First-principles data

[r²SCAN] ZrPdAuZn (F-43m): Zr 4d projected DOS at the Fermi level (states/eV per Zr atom) = 1.29, Pd 4d projected DOS at the Fermi level (states/eV per Pd atom) = 0.30, Au 5d projected DOS at the Fermi level (states/eV per Au atom) = 0.14, Zn 3d projected DOS at the Fermi level (states/eV per Zn atom) = 0.007
[r2SCAN+rVV10] CsNaPbS2 (C2/m): E_f = -1.02 eV atom⁻¹
[r2SCAN+U+rVV10] monoclinic VInMgCl6 (#5): density-of-states mass of conduction electrons = 1.9 mₑ, effective density of states for electrons at room temperature = 6.6e+19 per cm³, energy offset of the next same-spin conduction band = 1.43 eV, energy of the opposite-spin conduction band minimum above the CBM = 1.32 eV, effective hole mass = 0.79 mₑ, effective hole mass for density of states calculations = 0.65 mₑ
[r2SCAN+rVV10] monoclinic CeK2Br4F2 (#12): closest Ce–F contact distance = 2.09 Å, closest K–F contact distance = 2.74 Å, closest Ce–Br contact distance = 2.82 Å
[r²SCAN] tetragonal CuCo2Y3 (#123): zz component of the Co electric-field-gradient tensor in its principal axis system = 0.67 ×10²¹ V/m², (V_xx − V_yy)/V_zz at the Co site = 0.00, absolute value of eQV_zz/h at the cobalt nucleus = 6.85 MHz, highest Co NQR frequency = 1.47 MHz, zz component of the Cu electric-field-gradient tensor in its principal axis system = -2.55 ×10²¹ V/m², (V_xx − V_yy)/V_zz at the Cu site = 0.00
[r²SCAN] tetragonal SnHfO4 (#88): average electron effective mass = 0.43 mₑ
[HSE] Tl2AgCuF8 (P-1): maximum absolute site-projected moment within Cu spheres = 0.80 μ_B
[r2SCAN+rVV10] triclinic W2RuTe4 (#1): atomic volume = 25.3 Å³/atom
[r²SCAN] LaCu2InO4 (P-3m1): E(VB) − E(VB−1) = 0.00 eV
[r²SCAN] tetragonal GaPt2MgSr (#119): absolute value of eQV_zz/h at the magnesium nucleus = 1.80 MHz, highest Mg NQR frequency = 0.539 MHz, zz component of the Ga electric-field-gradient tensor in its principal axis system = 0.60 ×10²¹ V/m², (V_xx − V_yy)/V_zz at the Ga site = 0.00, absolute value of eQV_zz/h at the gallium nucleus = 2.50 MHz, highest Ga NQR frequency = 1.25 MHz
[r²SCAN] EuMg2H6 (P4/mmm): σ_abs/V for a small spherical nanoparticle in water at λ = 400–700 nm = 6.1 μm²/μm³, σ_abs/V for a small spherical nanoparticle in water at λ = 700–1350 nm = 2.7 μm²/μm³
[r²SCAN] tetragonal GaNi9Cr2 (#123): Cr 3d projected DOS at the Fermi level (states/eV per Cr atom) = 1.25, Ni 3d projected DOS at the Fermi level (states/eV per Ni atom) = 0.98, Ga 4s projected DOS at the Fermi level (states/eV per Ga atom) = 0.043, Ga 4p projected DOS at the Fermi level (states/eV per Ga atom) = 0.12
[r2SCAN+U] rhombohedral CrInSr3O6 (#167): separation of the two highest valence bands in the VBM spin channel = 0.00 eV
[r²SCAN] monoclinic Au2BaAs2 (#11): stiffness coefficient c44 = 37.8 GPa, stiffness coefficient c55 = 34.0 GPa, stiffness coefficient c66 = 21.8 GPa, stiffness coefficient c15 = -6.1 GPa, stiffness coefficient c25 = 2.4 GPa, stiffness coefficient c35 = 1.7 GPa
[r²SCAN] fcc Sn, 119Sn nuclear gamma resonance (NGR) spectrum: Sn Mössbauer isomer shift with respect to CaSnO3 or SnO2 = 2.97 mm/s, Sn Mössbauer ΔE_Q = 0.00 mm/s
[r²SCAN] tetragonal Fe3Zr2Hf (#123): number of electrons in occupied 5d states per Hf atom = 3.1, barycentre of the filled part of the Hf 5d band referenced to the Fermi energy = -2.20 eV, number of electrons in occupied 4d states per Zr atom = 3.2, barycentre of the filled part of the Zr 4d band referenced to the Fermi energy = -2.12 eV, number of electrons in occupied 3d states per Fe atom = 6.9, barycentre of the filled part of the Fe 3d band referenced to the Fermi energy = -1.52 eV
[HSE] monoclinic AgS2IO8 (#12): computed energy gap = 3.10 eV
[r²SCAN] SrPtZn2Ge (Imm2): plasma frequency = 5.17 eV, root-mean-square Fermi velocity = 6.49 ×10⁵ m/s, ρ·λ = 12.6 ×10⁻¹⁶ Ω m², minimum plasma energy ħω_p = 4.84 eV, maximum plasma energy ħω_p = 5.55 eV, electrical resistivity times electron mean free path (ρ·λ) for transport along the best axis = 10.2 ×10⁻¹⁶ Ω m²
[r²SCAN] hexagonal AgMgEr (#189): number of electrons in occupied 5d states per Er atom = 2.3, barycentre of the filled part of the Er 5d band referenced to the Fermi energy = -1.67 eV, number of electrons in occupied 4d states per Ag atom = 9.8, barycentre of the filled part of the Ag 4d band referenced to the Fermi energy = -5.44 eV
[r²SCAN] rhombohedral InZnAu4Mg2 (#166): modulus of rigidity = 19.4 GPa, modulus of elasticity = 54.8 GPa, ν = 0.41, density = 12 g/cc, K = 102 GPa, universal anisotropy factor A_U = 13
[r²SCAN] tetragonal Mg2LaSr (#123): ε″ (interband, 0.5 eV) = 84, ε″ (interband, 0.75 eV) = 50, ε″ (interband, 1 eV) = 30, ε″ (interband, 1.25 eV) = 22, ε″ (interband, 1.5 eV) = 18, ε″ (interband, 2 eV) = 15
[r²SCAN] hexagonal AgSr2Ba6 (#187): zz component of the Sr electric-field-gradient tensor in its principal axis system = 0.23 ×10²¹ V/m², (V_xx − V_yy)/V_zz at the Sr site = 0.00, absolute value of eQV_zz/h at the strontium nucleus = 1.68 MHz, highest Sr NQR frequency = 0.281 MHz, zz component of the Ag electric-field-gradient tensor in its principal axis system = 0.37 ×10²¹ V/m², (V_xx − V_yy)/V_zz at the Ag site = 0.00
[r²SCAN] rhombohedral Ir2V3Nb3 (#155): compression modulus = 241 GPa
[r²SCAN] hexagonal In3Pd2La3 (#189): closest La–Pd contact distance = 3.09 Å, closest Pd–In contact distance = 3.11 Å